HSE06 on r2SCAN+rVV10 geometries gives a free-standing (112) film of 8 cation layers cut from tetragonal (P42/nmc) HfO2 (indexed on a 3.6 × 3.6 × 5.2 Å cell, with 1 HF taken up on each face per 36 Å² cell) (remark: not checked against measurements; it may have no barrier to the lower form; sensitive to the arrangement of H; only metastable) an absolute vacuum-level difference between the two surfaces of 0.00 eV and an ionization energy shift with respect to the bare film (referenced to the bulk band edge, average of both faces) of 2.64 eV.